First-principles data

BaCoN (space group Pnma); r2SCAN; max. atomic moment 1.46 μ_B; net magnetization 0.00 T; magnitude of the spin polarisation P at the Fermi energy 0.0 %
Mg2Mn3O8 (space group R-3m); r²SCAN+U; mass per unit volume 4.01 g cm⁻³
F3H4NS (space group P1); r²SCAN+rVV10; net magnetization 0.00 μB per atom
MnO6SbSr2 (space group I4/mmm); r2SCAN; volume per atom 12.4 Å^3/atom
YAuSi (space group P63/mmc); r2SCAN; compression modulus 107 GPa
F6LiMn2 (space group C2); r2SCAN; max. atomic moment 4.08 μ_B; net magnetization 0.00 T; energy by which FM order is favored over the best competing order -3 meV per magnetic atom
H4Li5N3 (space group P1); PBE; E_f -0.47 eV per atom
potassium sulphite (K2SO3) (space group P-3m1); HSE06; theoretical minimum direct band gap 6.61 eV
wurtzite CdS (space group P63mc); a fit to the RPA's screening (on r²SCAN's bands); range-separation parameter μ 1.24 Å⁻¹
C6H16NBr (space group P21); r²SCAN+rVV10; net magnetization 0.00 μB per atom
FeO8SnSr4 (space group P4/mmm); r2SCAN (remark: the magnetic order is undecided); net magnetization 0.27 μB per atom
vacancy-ordered double perovskite rubidium hexachloroplatinate(IV); HSEsol; net magnetization 0.00 μB per atom
As2BaCr2 (space group I4/mmm); PBE; mass per unit volume 5.94 g cm⁻³; energy above the lowest-energy combination of other phases 9 meV per atom; cohesive energy (E_coh) 3.73 eV per atom; DOS at EF 0.58 per eV per atom
BiKMn (space group P4/nmm); r2SCAN; bulk modulus 23 GPa; shear elastic modulus 15 GPa; elastic modulus 37 GPa
MnS2Zn (space group P-4m2); r2SCAN; mass per unit volume 3.75 g cm⁻³; energy above the lowest-energy combination of other phases 10 meV per atom; cohesive energy (E_coh) 3.69 eV per atom
NaGdHg2O4 (space group C2/c); r2SCAN; E_f -1.72 eV per atom
CoF6MnNi (space group P312); r²SCAN+U; E_f -2.50 eV per atom
palladium sesquioxide (Pd2O3) (space group Cmmm); PBE; net magnetization 0.00 μB per atom
BiRhO4 (space group I41md); r2SCAN; E_f -0.93 eV per atom
KAlO2 (space group Pna21); r2SCAN; theoretical band gap 4.71 eV
O13Os3Rb2 (space group C2); r2SCAN; E_f -1.22 eV per atom
Cr3O8 (space group P-1); HSE06; net magnetization 0.00 μB per atom
LiYNi4B4 (space group C2); r2SCAN; E_f -0.40 eV per atom
BaK2O2 (space group P-3m1); r2SCAN; E_f -1.76 eV per atom
Cs2Pb3S4 (space group R3); r2SCAN; mass per unit volume 4.63 g cm⁻³; cohesive energy (E_coh) 3.18 eV per atom
alpha-NaVO3 (space group C2/c); r²SCAN+rVV10; mass per unit volume 3.01 g cm⁻³; energy above the lowest-energy combination of other phases -57 meV per atom; cohesive energy (E_coh) 5.44 eV per atom [lab value: density = 2.91 g/cm³ (α, monoclinic, single crystal, directly measured)]
LGSe (LiGaSe2) (space group Pna21), gap: HSE06, wavelength: 589, thickness: 500; r²SCAN+rVV10 with independent particles and HSE06's gap, where absorption reaches 1 per μm; E(α = 1 μm⁻¹) 3.34 eV
AuCl5Cs4 (space group Amm2); r²SCAN+rVV10; E_f -1.92 eV per atom
CrKN2Na (space group P-1); r2SCAN; volume per atom 15.0 Å^3/atom
AlCrSbO6 (space group P-31c); PBE; max. atomic moment 1.86 μ_B; net magnetization 0.26 T; magnitude of the spin polarisation P at the Fermi energy 100 %; energy by which FM order is favored over the best competing order 25.3 meV per magnetic atom
NSiTh3 (space group Cmcm); r2SCAN; mass per unit volume 10.49 g cm⁻³; cohesive energy (E_coh) 6.40 eV per atom; DOS at EF 0.656 per eV per atom
B2GdH4Nb2 (space group Cmmm); r2SCAN; compression modulus 174 GPa